crystal & space group & case & functional & remark & result \\
\hline
(001) monoclinic CuAg4 surface & C2/c, monoclinic & 4.6 Å film & r2SCAN & doubtful & density of states within about 0.2 eV of the Fermi level 0.254 states/eV per atom \\
rhombohedral Zn8Se4TeS3 & R3m, rhombohedral & - & Stillinger-Weber (force field) & - & bulk modulus 77 GPa \\
K2GeF6 & Fm-3m & (110) surface, 11.6 Å film & PBEsol & - & calculated smallest direct gap 6.164 eV \\
GaAl4P2Sb3 & Cm & (010) surface, 4.2 Å film & PBEsol & - & surface energy 0.57 J/m² \\
triclinic K2RbBr3 & P1, triclinic & - & HSE06 & - & calculated band gap 5.31 eV \\
(10-11) rhombohedral InCu2Ag2 surface & R-3m, rhombohedral & 7.5 Å film & PBEsol & doubtful & density of states within about 0.2 eV of the Fermi level 0.342 states/eV per atom \\
monoclinic TaCuSrS4 & P2_1/m, monoclinic & - & DD-RSH-CAM & - & calculated widest gap near the Fermi level 3.764 eV; calculated gap between filled and empty levels 3.764 eV \\
monoclinic VHf2S3Se3 & Cm, monoclinic & isolated sheet, 2 layers & rVV10 & - & net moment 0.12 μB per atom \\